Calculated properties

r²SCAN predicts that CoCu$_{6}$Al$_{7}$ [No. 10] (+0.75% biaxial strain in the (001) plane) (remark: doubtful: the k-mesh, or the interpolation on it, may be too coarse) has a N(E) within ~0.4 eV of E$_{F}$ of 0.243 states/eV per atom. PET-OMat-S (machine-learned potential) gives MnNi$_{5}$Ga$_{6}$ [No. 71] (remark: not the ground state; without LO-TO splitting) a maximum zone-center phonon frequency (no LO-TO splitting) of 256 cm-1.